ordered W0.5Mo0.5SSe in P-6m2, Cr_W defect, 1/4 substitution / PET-OMat-S+D3(BJ) (machine-learned potential) / energy of substitution 0.17 eV
tungsten titanium oxide (WTiO4) in Cmmm, (010) surface plane, 13.9 Å slab / DFT-LDA / computed bandgap energy 0.00 eV